DFT results

[harmonic transition-state theory on r2SCAN+rVV10//rev-vdW-DF2] decomposition of the HCl adsorbate to Cl and H adatoms on rhodium (100) (remark: the same calculation in rev-vdW-DF2 missed its lab check on barriers; no saddle, as the path falls straight to the products; a reactant or product has no intact minimum): log10 of the backward rate constant in s⁻¹ (300 °C, per site at unit coverages) = -3.7
[harmonic transition-state theory on rev-vdW-DF2] elementary step HCOOH* → HCO* + OH* over Mo(321) in the presence of 9.0 preadsorbed CO species per nm², 1.11 nm² cell (remark: this method missed its lab check on clean surfaces' barriers; the layer rearranges into a higher form than its reference, and a lower one may exist; the layer has a lower arrangement that the search missed; the barrier may be too high, as the path starts above the reactants' lowest state; the search may have missed a lower arrangement of the layer): log10 of the backward rate constant in s⁻¹ (300 °C, per site at unit coverages) = -1.6